Simulation summary

We ran HSE06 hybrid DFT on the neutral Ti_Ge defect in TiIrGe (Pnma, #62) (simulation box of 24 atoms) and found that its density of states within about 0.4 eV of the Fermi level is 0.442 states/eV per atom.
We ran DFT (PBEsol) on cubic perovskite SrFeO3 (Pm-3m) and found that its density of states within about 0.4 eV of the Fermi level is 0.240 states/eV per atom, its spin polarisation near the Fermi level is -33.45 %, its shear modulus (Hill average) is 103.5 GPa, its Young's modulus (Hill average) is 257.7 GPa, its elastic constant C11 is 288.7 GPa and its elastic constant C12 is 107.5 GPa.